Computed values

* orthorhombic O6 Pb2 Sn1 Ti1 (Pmm2, No. 25): PBE D_calc 7.551 g cm⁻³, average nearest-neighbor distance 2.040 Å, unit-cell edge length a 3.872 Å, cell length b 7.742 Å, unit-cell edge length c 4.967 Å, Sn-site bond length averaged over the 5 nearest neighbours 2.047 Å
* tetragonal Ga1 Ti3 (I4/mmm, No. 139): PBEsol D_calc 5.603 g cm⁻³, average nearest-neighbor distance 2.740 Å, unit-cell edge length a 3.875 Å, unit-cell edge length c 8.420 Å, Ti-site bond length averaged over the 12 nearest neighbours 2.821 Å
* CuV2Se4 (Fd-3m): PBEsol D_calc 5.909 g cm⁻³, average nearest-neighbor distance 2.377 Å, unit-cell edge length a 10.27 Å, V-site bond length averaged over the 6 nearest neighbours 2.510 Å
* Ni2Pd (P-3m1): PBE D_calc 9.825 g cm⁻³, average nearest-neighbor distance 2.514 Å, unit-cell edge length a 2.642 Å, unit-cell edge length c 6.258 Å, Ni-site bond length averaged over the 12 nearest neighbours 2.597 Å
* tetragonal K2 Nb1 Se6 Ta1 (P4/mmm, No. 123): LDA D_calc 5.444 g cm⁻³, average nearest-neighbor distance 2.712 Å, unit-cell edge length a 5.012 Å, unit-cell edge length c 10.03 Å, Se-site bond length averaged over the 2 nearest neighbours 2.506 Å
* PbIn (R-3m): PBE D_calc 8.953 g cm⁻³, average nearest-neighbor distance 3.468 Å, unit-cell edge length a 3.497 Å, unit-cell edge length c 16.92 Å, Pb-site bond length averaged over the 12 nearest neighbours 3.483 Å
* MgZrO3 (Pnma): PBEsol D_calc 4.773 g cm⁻³, average nearest-neighbor distance 2.048 Å, unit-cell edge length a 5.477 Å, cell length b 7.819 Å, unit-cell edge length c 5.315 Å, Mg-site bond length averaged over the 3 nearest neighbours 2.042 Å
* orthorhombic Al4 P3 Sb1 (Amm2, No. 38): PBE D_calc 2.914 g cm⁻³, average nearest-neighbor distance 2.423 Å, unit-cell edge length a 4.017 Å, cell length b 8.049 Å, unit-cell edge length c 11.37 Å, Al-site bond length averaged over the 4 nearest neighbours 2.465 Å